Y4CuIn (C2/c) by DFT (r2SCAN) → number of 4d electrons per yttrium atom in filled states 2.0, centre of gravity of the occupied Y 4d states with respect to the Fermi energy -1.35 eV, number of 3d electrons per copper atom in filled states 9.6, centre of gravity of the occupied Cu 3d states with respect to the Fermi energy -3.46 eV, number of 5s electrons per indium atom in filled states 1.2, centre of gravity of the occupied In 5s states with respect to the Fermi energy -5.72 eV
CoNi2PtN (P4/mmm) by DFT (r2SCAN) → shortest Co–N bond length 1.86 Å, shortest Ni–N bond length 1.91 Å, shortest Ni–Pt bond length 2.67 Å